Simulation summary

Q: What does r²SCAN+rVV10 give for rhombohedral K₃CeU₃Se₈ (potassium cerium uranium selenide) (space group R3̄m)?
A: The mean K Bader volume is 22.1 Å^3, the mean Ce Bader volume is 21.2 Å^3, the mean U Bader volume is 22.2 Å^3 and the mean Se Bader volume is 39.7 Å^3.

Task: estimate the DFT-r2SCAN result for CaLaY (space group I4mm).
Answer: mean Ca Bader volume 23.2 Å^3, mean La Bader volume 46.1 Å^3 and mean Y Bader volume 44.1 Å^3

Task: estimate the DFT-r2SCAN result for tetragonal LaCu₂PuO₂Se₂ (space group P4mm).
Answer: mean La Bader volume 19.1 Å^3, mean Cu Bader volume 13.5 Å^3, mean Pu Bader volume 19.1 Å^3, mean O Bader volume 12.5 Å^3 and mean Se Bader volume 25.5 Å^3

Q: What does DFT-r2SCAN give for BiU2O2 (space group I4/mmm)?
A: The mean Bi Bader volume is 37.4 Å^3, the mean U Bader volume is 20.4 Å^3 and the mean O Bader volume is 12.0 Å^3.

Task: estimate the DFT-r2SCAN result for orthorhombic CaCrPa₂O₈ (calcium chromium protactinium oxide) (space group Cmmm).
Answer: mean Ca Bader volume 11.9 Å^3, mean Cr Bader volume 7.2 Å^3, mean Pa Bader volume 16.0 Å^3 and mean O Bader volume 14.1 Å^3

Task: estimate the DFT-r2SCAN result for tetragonal CoPdPtAu intermetallic (space group P4mm).
Answer: mean Co Bader volume 10.1 Å^3, mean Pd Bader volume 15.4 Å^3, mean Pt Bader volume 16.9 Å^3 and mean Au Bader volume 17.0 Å^3

Q: What does DFT-r2SCAN give for tetragonal Sc₅Co₂Sn intermetallic (space group I4/mcm)?
A: The mean Sc Bader volume is 13.4 Å^3, the mean Co Bader volume is 26.2 Å^3 and the mean Sn Bader volume is 44.2 Å^3.

Task: estimate the DFT-r2SCAN result for orthorhombic Ce₃Ni₂Ga₂ intermetallic (space group Pbcm).
Answer: mean Ce Bader volume 22.6 Å^3, mean Ni Bader volume 17.2 Å^3 and mean Ga Bader volume 21.9 Å^3